First-principles data

Compound; Symmetry; Functional; Result
Al5Pt2Ba; Immm; r2SCAN meta-GGA; "nearest neighbours (Pt–Al) 2.38 Å; nearest neighbours (Ba–Pt) 3.52 Å"
Zn2Au2Mg3P4; P-3m1; r2SCAN meta-GGA; "nearest neighbours (Au–P) 2.37 Å; nearest neighbours (Zn–P) 2.47 Å; nearest neighbours (Mg–P) 2.83 Å; nearest neighbours (Mg–Au) 2.94 Å"
Ga4Mg4Ca3; Immm; r2SCAN meta-GGA; "nearest neighbours (Ga–Ga) 2.61 Å; nearest neighbours (Mg–Ga) 2.79 Å; nearest neighbours (Ca–Ga) 3.18 Å"
Ni2CuK3F9; C2/m; r2SCAN+U; "nearest neighbours (Cu–F) 1.90 Å; nearest neighbours (Ni–F) 1.99 Å; nearest neighbours (K–F) 2.80 Å"
Rh3NiTl2F12; R-3m; r2SCAN+U; "nearest neighbours (Ni–F) 1.99 Å; nearest neighbours (Rh–F) 1.99 Å; nearest neighbours (Tl–F) 2.87 Å"
Sc2Sr3Si3O12; Ia-3d; r2SCAN meta-GGA; "nearest neighbours (Si–O) 1.65 Å; nearest neighbours (Sc–O) 2.12 Å; nearest neighbours (Sr–O) 2.48 Å"
Pd12Ag3Ge; P4/mmm; r2SCAN meta-GGA; "nearest neighbours (Pd–Ge) 2.69 Å; nearest neighbours (Pd–Pd) 2.69 Å; nearest neighbours (Pd–Ag) 2.79 Å"
BaSr3Sb2O; I4mm; r2SCAN+rVV10; "nearest neighbours (Sr–O) 2.51 Å; nearest neighbours (Ba–O) 3.37 Å; nearest neighbours (Ba–Sb) 3.39 Å; nearest neighbours (Sr–Sb) 3.42 Å"